Calculated properties

rhombohedral Ca2YSbO6 (R-3, rhombohedral), (01-12) surface plane, outermost layer O, subsurface O and YSb, from the bulk band edges | HSE06 hybrid DFT | EA 0.93 eV